Calculated properties

tetragonal ordered MgSn0.5Si0.5As2 in I-4, #82; MS2; directionally averaged hole effective mass (harmonic mean) 0.304 m_0
tetragonal AlGaSrS4 in P4/nbm, #125; DFT-PBEsol; directionally averaged hole effective mass (harmonic mean) 0.871 m_0; shear modulus (VRH average) 23.83 GPa; E_VRH 59.31 GPa; elastic constant C11 64.01 GPa; elastic constant C12 20.63 GPa
orthorhombic BaHSeBr in Cmc2_1, #36; DFT-PBEsol; directionally averaged hole effective mass (harmonic mean) 1.489 m_0
tetragonal Cd2GeSe4 in I-42m, #121; SCAN+rVV10; directionally averaged hole effective mass (harmonic mean) 0.751 m_0
monoclinic W4Lu3YN12 in C2, #5; DFT-r2SCAN; directionally averaged hole effective mass (harmonic mean) 0.901 m_0; mixing enthalpy with respect to C2/c YWN3 and C2/c LuWN3 6.176 meV/atom
tetragonal ordered Cs0.5K0.5MgAs in P4mm, #99; DFT-r2SCAN; directionally averaged hole effective mass (harmonic mean) 0.658 m_0; shear modulus (VRH average) 14.48 GPa; E_VRH 35.44 GPa; elastic constant C11 64.68 GPa; elastic constant C12 6.61 GPa; elastic constant C13 11.66 GPa
rhombohedral SrSiO3 in R-3m, #166; DFT-PBEsol (remark: doubtful: two programs disagree under PBEsol); directionally averaged hole effective mass (harmonic mean) 1.334 m_0
monoclinic ordered Cd0.8Hg0.2S0.4Te0.4Se0.2 in Cm, #8; DFT-PBEsol (remark: doubtful: the gap is so narrow that the bands may be inverted); directionally averaged hole effective mass (harmonic mean) 0.090 m_0
In3GaAl2AsP5 in Cm; DFT-PBEsol; directionally averaged hole effective mass (harmonic mean) 0.207 m_0; mixing enthalpy with respect to Cm In3GaAl2As6 and Cm In3GaAl2P6 7.426 meV/atom
rhombohedral ZnK2Rb2P2 in R3m, #160; DFT-PBEsol; directionally averaged hole effective mass (harmonic mean) 2.130 m_0; shear modulus (VRH average) 7.95 GPa; E_VRH 20.67 GPa; maximum phonon frequency at Γ (simulation cell) 410.4 cm^-1; mixing enthalpy with respect to R-3m K4ZnP2 and R-3m Rb4ZnP2 5.434 meV/atom; Poisson's ratio (Hill) 0.300
ordered In0.5Al0.5S0.75Se0.25, 2D sheet; PBEsol+D3; directionally averaged hole effective mass (harmonic mean) 6.914 m_0
Zn3Sn2SiO9 in C2; mBJ (remark: doubtful); directionally averaged hole effective mass (harmonic mean) 2.207 m_0
tetragonal In2MgPo4 in I-42m, #121; r2SCAN+D3(BJ)-ATM; directionally averaged hole effective mass (harmonic mean) 0.103 m_0
orthorhombic AuAgCs2Br3Cl3 in Fmm2, #42; DFT-PBEsol; directionally averaged hole effective mass (harmonic mean) 0.246 m_0; mixing enthalpy with respect to I4/mmm Cs2AgAuCl6 and I4/mmm Cs2AgAuBr6 3.282 meV/atom
rhombohedral LaSrAsS in R3m, #160; SCAN; directionally averaged hole effective mass (harmonic mean) 0.611 m_0
tetragonal CdCs2GeS4 in I-4, #82; DFT-PBEsol; directionally averaged hole effective mass (harmonic mean) 1.604 m_0
tetragonal BiCdBaF in P4/nmm, #129; r2SCAN+D3(BJ); directionally averaged hole effective mass (harmonic mean) 0.285 m_0
NaLi2Rh3S6 in R-3; DFT-r2SCAN; directionally averaged hole effective mass (harmonic mean) 1.332 m_0; shear modulus (VRH average) 40.31 GPa; E_VRH 102.6 GPa; mixing enthalpy with respect to P-3m1 LiRhS2 and P-3m1 NaRhS2 13.77 meV/atom; Poisson's ratio (Hill) 0.273; longitudinal sound velocity vl (polycrystalline) 5.357 km/s
monoclinic SnSe in P2_1/m, #11, 2D sheet, layer count 1; DFT (LDA) (remark: doubtful: the cells may differ in a second way, such as a distortion that only some of them made, so their differences needn't come from the stated change); directionally averaged hole effective mass (harmonic mean) 0.062 m_0
Lu6TeO12 in R-3; rev-vdW-DF2; directionally averaged hole effective mass (harmonic mean) 2.107 m_0
Ba5SSe4 in Immm; GAM; directionally averaged hole effective mass (harmonic mean) 0.555 m_0
SnPt2Se6 in P-31m, sheet, 1 layer; mBEEF (remark: doubtful); directionally averaged hole effective mass (harmonic mean) 0.673 m_0
tetragonal GaAlZnSiAs4 in I-4, #82; DFT-r2SCAN; directionally averaged hole effective mass (harmonic mean) 0.220 m_0; shear modulus (VRH average) 47.25 GPa; E_VRH 117.3 GPa; mixing enthalpy with respect to I-42m ZnGa2SiAs4 and I-42m ZnAl2SiAs4 1.125 meV/atom; Poisson's ratio (Hill) 0.241; longitudinal sound velocity vl (polycrystalline) 5.491 km/s
Mo2S3Te in Pmc21; DFT (LDA); directionally averaged hole effective mass (harmonic mean) 1.038 m_0
monoclinic BiSrBaCl in Cm, #8; DFT-HSE06; directionally averaged hole effective mass (harmonic mean) 0.479 m_0
monoclinic ZrLi2Na2SO3 in Cm, #8; DFT-r2SCAN (remark: doubtful); directionally averaged hole effective mass (harmonic mean) 0.788 m_0
monoclinic Pb3SSeTe in C2/m, #12; DFT-r2SCAN; directionally averaged hole effective mass (harmonic mean) 0.158 m_0
monoclinic YClBr2 in C2/m, #12; DFT (LDA); directionally averaged hole effective mass (harmonic mean) 1.378 m_0
Ca2AgAu3Ge2S8 in P2; BLYP; directionally averaged hole effective mass (harmonic mean) 0.567 m_0
CsRbPdSe2 in C2/m; vdW-DF-cx; directionally averaged hole effective mass (harmonic mean) 1.317 m_0
TlNO2 in P3121; MGGAC; directionally averaged hole effective mass (harmonic mean) 1.298 m_0
Sr2TiO3F2 in P4/nmm; DFT-r2SCAN; directionally averaged hole effective mass (harmonic mean) 1.473 m_0